DFT results

| compound | symmetry | system | functional | theoretical minimum direct band gap [eV] |
|---|---|---|---|---|
| (100) SrCa₄S₅ surface | C2/m | d_slab = 5.8 Å | HSE06 | 1.657 |